{"compound": "otherwise clean InP(110)", "system": "reaction AsHC(CH3)3* → AsH* + H* + CH2C(CH3)2(g) (β-hydride elimination; the group's β H atom goes to a surface P atom that is bonded to its site) at two bonded surface atoms (In-AsHC(CH3)3 and P-H), 1.47 nm² cell", "method": "r2SCAN+rVV10", "net Bader charge of the reacting P atom at the saddle point [e]": -0.80, "net Bader charge of the reacting As atom at the saddle point [e]": -0.23, "net Bader charge of the reacting H atom at the saddle point [e]": 0.14}
{"compound": "Ir(111) covered by a quarter monolayer of fcc-hollow O in a (2×2) structure", "system": "band of the symmetric C-H stretch of CH2 bonded to C and Ir (one mode per cell) at the reacting site after the step Pt(MeCp)Me3 → C9H15Pt* + H* (Pt(MeCp)Me3 dissociates at a C-H bond of the ring's methyl), computational cell 1.0 nm² in area", "method": "rev-vdW-DF2", "remark": "not checked against measurements; the product may have lower forms", "IR intensity per cell with the field normal to the surface [km/mol]": 0.3}
{"compound": "an adlayer of chd on Rh(100)", "system": "1.16 nm² cell, chd: 1,3-cyclohexadiene", "method": "RPBE//rev-vdW-DF2", "remark": "not checked against measurements; at best metastable in rev-vdW-DF2; a forced packing, past saturation; lies above a mixture of thinner and denser layers in rev-vdW-DF2", "mean energy of adsorption per adsorbed species at 4.3 nm⁻² (more negative = stronger binding, zero = unbound) [eV]": 0.95}
{"compound": "isolated HfO2(111) slab of 5 cation planes constructed from the rhombohedral R3 phase", "system": "indexed on a 5.1 × 5.1 × 5.1 Å cell, with 2 × (O replaced by 2 F) on each face per 44 Å² cell, faces named by its polarization as cut", "method": "r2SCAN+rVV10", "remark": "not checked against measurements; the film left that phase as it relaxed, and what it became depends on the search", "relative change in interlayer spacing from the bulk value for cation layers 1 and 2 (layer 1 at the positive face of the polarisation) [%]": 3.7, "relative change in interlayer spacing from the bulk value for cation layers 2 and 3 (layer 1 at the positive face of the polarisation) [%]": 3.6, "relative change in interlayer spacing from the bulk value for cation layers 3 and 4 (layer 1 at the positive face of the polarisation) [%]": 3.6, "relative change in interlayer spacing from the bulk value for cation layers 4 and 5 (layer 1 at the positive face of the polarisation) [%]": 3.7}
{"compound": "reduced-density amorphous InGaZnO4 (ρ = 5.24 g cm⁻³)", "system": "Ga atom (with a share of the trapped electrons; neighbours O at 1.86, 1.89 and 1.95 Å; nearest metal Ga at 2.58 Å; 1.44 Å from the defect) at an O vacancy with one H 2.1 Å away (charge -1; as H on metal; the missing O was bonded to 2 Ga and 1 Zn; the metals nearest to the vacant site are Ga at 1.4 Å, Ga at 1.4 Å, Zn at 1.9 Å, Ga at 3.8 Å and In at 3.8 Å)", "method": "LAK ΔSCF on r2SCAN geometries", "remark": "not checked against measurements; a learned potential made the glass; metals trap two of the electrons, and in HSE06 such forms are almost never as stable as charge +1; without the cell's charged background, about 0.2 eV higher per unit of positive charge", "Ga 2p XPS binding energy shift vs. the mean over Ga atoms in the defect-free film [eV]": -0.41}
{"compound": "wurtzite AlN", "space_group": "P63mc", "system": "Ca on Al's site next to Mg on Al's site, charge 0, spin 1, about Cs symmetry, nucleus: N with 4 Al at 1.86 to 1.90 Å, 2.79 Å from the atom with the most spin, mean of 2 alike", "method": "r2SCAN on HSE06 geometries", "remark": "the ground state is unsure", "spin-up minus spin-down electron count in the atom's Voronoi cell [electrons]": 0.065}
{"compound": "bilayer of GaSe-type GaInS2 (S-In-Ga-S from the bottom) on ZrS2 in AbC BccB stacking", "system": "stacking listed bottom to top, anions in uppercase, layers strained to a common in-plane lattice constant", "method": "DFT (LDA)", "remark": "not checked against measurements", "energy relative to AbC AbbA stacking [meV per unit cell]": 18.94, "perpendicular distance between facing atomic planes of neighbouring layers [Å]": 2.919, "dipole potential step (upper vacuum relative to lower vacuum) [mV]": 409.7, "interlayer shear phonon frequency with the layers treated as rigid [cm^-1]": 12.9, "rigid-layer LBM frequency [cm^-1]": 34.6}
{"compound": "HCOOH* → CHOH* + O* on Mo(321) already carrying 3.6 × 10¹⁴ N(CH3)2/cm²", "system": "slab area 1.11 × 10⁻¹⁴ cm² per cell", "method": "r2SCAN+rVV10//rev-vdW-DF2", "remark": "the same calculation in rev-vdW-DF2 missed its lab check on clean surfaces' barriers; an adsorbed state may be short-lived", "Ea of the reverse step, with the products adsorbed apart as the reference [eV]": 1.49}
{"compound": "hexagonal La2O3", "space_group": "P-3m1", "system": "Sn on La's site, net spin 1 μB at charge 0 and 0 μB at charge -1", "method": "HISS", "remark": "one charge is never the lowest (negative U); such values missed their lab check", "spectral width of the emission at T = 0 K (e⁻ capture, initial q = 0) [eV]": 0.55}
{"compound": "HCOOH* → HCOO* + H* on Ru(0001) already carrying 5.9 × 10¹⁴ CO/cm²", "system": "slab area 1.02 × 10⁻¹⁴ cm² per cell", "method": "harmonic transition-state theory on RPBE//rev-vdW-DF2", "log10 of the reverse rate constant in s⁻¹ at 300 °C, per site at unit coverages": 4.0}
{"compound": "ZnO", "system": "Zn-site Ni, N↑ − N↓ equivalent to 3 μB at q = +1 and 2 μB at q = 0", "method": "DFT-HSE06", "remark": "such values missed their lab check", "energy released on relaxing charge state +1 from the equilibrium geometry of charge state 0 to its own [eV]": 0.88, "S (q = +1, from the q = 0 geometry)": 16, "energy of the effective phonon mode at charge +1, 1D configuration coordinate for the +1/0 transition [meV]": 51, "energy released on relaxing charge state 0 from the equilibrium geometry of charge state +1 to its own [eV]": 0.93, "S (q = 0, from the q = +1 geometry)": 18, "energy of the effective phonon mode at charge 0, 1D configuration coordinate for the +1/0 transition [meV]": 49}
{"compound": "a-InGaZnO (In:Ga:Zn = 1:3:2)", "system": "undefected", "method": "LAK ΔSCF on r2SCAN geometries", "remark": "such values missed their lab check; a learned potential made the glass", "ΔΔE_B(O 1s − Ga 2p), site mean, relative to crystalline β-Ga2O3, averaged over 8 quenched samples [eV]": -0.15, "change in the mean binding-energy difference O 1s minus Ga 2p relative to crystalline β-Ga2O3, lowest of 8 quenched samples [eV]": -0.27, "change in the mean O 1s − Ga 2p binding-energy difference relative to crystalline β-Ga2O3, highest of 8 quenched samples [eV]": -0.06, "1σ dispersion over 8 quenched configurations of the change in the site-averaged BE difference, O 1s minus Ga 2p [eV]": 0.07, "shift in mean EB(O 1s) − EB(In 3d) with respect to crystalline In2O3, mean over 8 quenched samples [eV]": 0.27, "Δ(mean ΔBE O 1s − In 3d) vs crystalline In2O3, lowest among 8 quenched samples [eV]": 0.04}
{"compound": "4H-SiC (P63mc) doped with lead to 1.3×10²¹ cm⁻³ (2.78% of the carbon sites)", "system": "uncharged dopants in a regular array, each on a hexagonal site next to 4 silicon atoms, r2SCAN lattice as before doping, 3m symmetry at the dopant, SOC ignored", "method": "DFT-r2SCAN", "remark": "not checked against measurements; another form is close in energy, and other methods may prefer it", "folding-corrected conduction band slope dE/dk relative to the undoped band's, at the energy one electron per dopant would fill up to": 0.98, "spectral weight retained by the unfolded CB at the energy that one electron per dopant would fill it to [%]": 75, "site-projected CB weight on Pb (at the filling level for 1 electron/dopant) [%]": 4.9, "host CB weight on the substitution site before doping (at EF for one electron per dopant) [%]": 0.7}
{"compound": "SiH3N(CH3)2 adsorbate on Co/Si-terminated CoSi(100) with a preadsorbed Me-amd density of 3.2 nm⁻²", "system": "1.56 nm² cell, Me-amd: N,N'-dimethylacetamidinate", "method": "rev-vdW-DF2", "remark": "it may split as it lands; the layer has a lower arrangement that the search missed", "shortest adsorbate-to-substrate Si–Co bond distance [Å]": 2.33, "nearest-neighbor distance from adsorbate Si to surface Si [Å]": 2.60, "shortest adsorbate-to-substrate H–Co bond distance [Å]": 1.54, "maximum C-N bond length within the adsorbate [Å]": 1.45, "N–Si bond distance in the adsorbate [Å]": 1.77, "maximum Si-H bond length within the adsorbate [Å]": 1.75}
{"compound": "gas-phase ion-pair formation e⁻ + Ge(hmds)(OH) → Ge(OH)⁺ + hmds⁻ + e⁻", "system": "hmds: bis(trimethylsilyl)amido", "method": "B2GP-PLYP-D3(BJ)//ωB97X-D3(BJ)", "remark": "not checked against measurements", "0 K thermochemical threshold energy [eV]": 8.27}
{"compound": "cleavage of the In–N bond by HCl in water for the InF2(H2O)-NHIn(OH)2(H2O) cluster model of InN", "system": "1 M pre-complexed etchant, +3 explicit H2O, new metal-ligand bond forms first", "method": "LC-ωPBE-D3(BJ)/SMD//B3LYP-D4", "remark": "this method missed its lab check; the metal has fewer neighbors than in many solids, so may react far more easily than its film; the metal may hold too few waters; ωB97M-V's barriers on metals are below measured ones; forms with a further bridge, which can be much lower, were left out", "Gibbs free energy of activation ΔG‡ at 25 °C for the greatest climb from the reactants or any previously reached minimum [kJ/mol]": 76.5, "log10(k_Eyring/s⁻¹) per bond at 25 °C with 1 mol/L pre-associated etchant": -0.6}